crystal, symmetry, functional, remark, alloy formation enthalpy from the P4/mmm parent compounds Ru2PtCoAl4 and Ru2PtNiAl4 [meV atom⁻¹]
Ru4Pt2CoNiAl8, I4/mmm, OFR2, doubtful: it includes the strain energy of another functional's geometry, -5.187